DFT results

clean Ge(001)-(2×1) apart from the reaction site, reaction SiH2Cl* → SiHCl* + H* (decomposition of an adsorbed fragment; the group's H moves to a surface Ge atom that is bonded to its site, and its Si atom bonds to a surface Ge atom that is bonded to its site) at neighbouring atoms of two dimers in one row (Ge-SiH2Cl and Ge-Cl), lateral cell area of 2.56 nm²
functional: r2SCAN+rVV10
remark: a state with two lone dangling bonds may have a lower, spin-polarized form
formed H-Ge bond length in the final state (FS): 1.55 Å
formed Si-Ge bond length in the final state (FS): 2.38 Å